PBEsol run on GeSi₃O₈ (space group Immm, No. 71), neutral Ge on the Si site (site 2 of 2), supercell size: 48 atoms, reference: pure elements finished: defect formation enthalpy ΔHf = 3.25 eV
MACE-MPA-0 (machine-learned potential) run on ZrHf₃O₈ (space group Pmm2, No. 25), neutral Hf vacancy (site 1 of 2), supercell size: 24 atoms, reference: pure elements finished: defect formation enthalpy ΔHf = 15.86 eV
rev-vdW-DF2 run on MoWS₄ (space group R3m, No. 160), neutral W vacancy, supercell size: 24 atoms, reference: pure elements (remark: doubtful: it includes the strain energy of another functional's geometry) finished: defect formation enthalpy ΔHf = 6.23 eV
PET-MAD-S 1.6 (machine-learned potential) run on TaHfN₂ (space group P6̄m2, No. 187), neutral N vacancy, supercell size: 36 atoms, reference: pure elements finished: defect formation enthalpy ΔHf = 2.62 eV
PBE run on WZr₄C₅ (space group R3̄m, No. 166), neutral C vacancy (site 3 of 3), supercell size: 30 atoms, reference: pure elements finished: defect formation enthalpy ΔHf = -0.40 eV
rev-vdW-DF2 run on SnGe2SeTe2 (space group P3m1), neutral Ge vacancy (next to 6 Te), 24-atom cell, from the pure elements finished: defect formation enthalpy ΔHf = 0.64 eV
PBEsol run on AlGaIn₂N₄ (space group I4̄, No. 82), neutral In vacancy (site 1 of 2), referenced to the elemental phases, 32 atoms per supercell, biaxial ε∥ = +1.5% in (001) finished: defect formation enthalpy ΔHf = 5.69 eV
PET-OMat-S (machine-learned potential) run on ZnMgSe₂ (space group P3m1, No. 156), neutral Se on the Zn site, referenced to the elemental phases, 36 atoms per supercell, biaxial ε∥ = -0.8% in (0001) finished: defect formation enthalpy ΔHf = 2.91 eV